Computed values

Crystal  Space group  Case  Method  T_c (isotropic Migdal–Eliashberg) [K]  measured
MoB2  R-3m  spin-orbit: if heavy  isotropic Eliashberg theory in r²SCAN  6.2  -
V2Cr2SiB6  Cmmm  -  isotropic Eliashberg theory in PBEsol  0.0  -
orthorhombic Ba2Zn5Ga3  Amm2, no. 38  spin-orbit: if heavy  isotropic Eliashberg theory in r²SCAN  1.5  -
rhombohedral CaC6  -  -  isotropic Eliashberg theory in r²SCAN  13.0  superconducting temperature = 11.5 K